First-principles data

Calculations on Cd3HgS2Se2 (space group R-3m) with MACE-MPA-0 (machine-learned potential) yield an average volume per atom of 22.5 Å3/atom.
With r²SCAN+rVV10, we obtain for GaNi5P (space group P4/mmm, tetragonal) an average volume per atom of 11.1 Å3/atom.
With HSE06 hybrid DFT, we obtain for LuScC3N6 (space group R3) an average volume per atom of 14.5 Å3/atom.
Calculations on Ag2AsO4Y (space group P2/m, monoclinic) with MACE-MPA-0 (machine-learned potential) yield an average volume per atom of 14.2 Å3/atom.